Compound	System	Theory	Remark	Result
fluorinated monoclinic HfO2(-111), with 18.3 F per nm²	surface F atom (bonded to Hf; 0.5 Å below the adsorbate-free surface's top heavy atom) beside intact adsorbed acetic acid, coverage 0.76 per nm²	r²SCAN on r²SCAN+rVV10 geometries	the surface is metastable, as it has a lower form; a bond of the surface opens	Bader charge of F (ground state) -0.68 e; Bader charge of F (with the core hole, counting its charge) 0.04 e
amorphous SiO2 surface at a coverage of 4.1 OH per nm²	F atom (bonded to Si) of intact adsorbed SiF2, 0.69 nm⁻² coverage	r²SCAN on r²SCAN+rVV10 geometries	one small patch, and a learned potential made the glass; the surface is metastable, as it has a lower form; at best metastable, as a reacted form is lower	Bader charge of F (ground state) -0.87 e; Bader charge of F (with the core hole, counting its charge) -0.04 e; adsorbate's gain of Bader electrons with the core hole (which overstates the charge transfer) 0.09
hydroxylated α-Al2O3 (0001) facet with bridge-bonded OH at a surface concentration of 15.3/nm²	F atom (in F4HMoO; bonded to Mo) of the adsorbed product of the step O-MoF5* + H2O → O-MoF4(OH)* + HF (earlier: MoF6 binds at O-H and loses F as HF), 0.73 nm⁻² coverage	r²SCAN on r²SCAN+rVV10 geometries	the product may have lower forms	Bader charge of F (ground state) -0.63 e
pristine molybdenum (110) substrate	F atom (in F3W; bonded to W, and to Mo of the surface; one of 2 alike) of the adsorbed product of the step WF4* → WF3* + F* (earlier: WF6 dissociates at its bond to F, then the fragment gives F to the face), 0.89 nm⁻² coverage	r²SCAN on r²SCAN+rVV10 geometries	the product may have lower forms	Bader charge of F (ground state) -0.70 e; Bader charge of F (with the core hole, counting its charge) -0.05 e; adsorbate's gain of Bader electrons with the core hole (which overstates the charge transfer) 0.71